Compound; Space group; Case; Functional; Remark; Calculated widest band gap in the vicinity of the Fermi level [eV]; Calculated highest occupied to lowest unoccupied eigenvalue gap [eV]
ferroelectric alpha-K2ZnBr4; P21; -; DD-RSH-CAM; -; 6.966; 6.966
angelellite (Fe4As2O11); -; substitutional Mn impurity at the Fe site (Mn_Fe) (site 2 of 2), 1 out of 8; r2SCAN; not the ground state; 0.452; 0.452